{"formula": "TiSnSi2O8", "sg": "Pmmm", "xc": "PBE0", "theoretical band gap Eg [eV]": 3.7}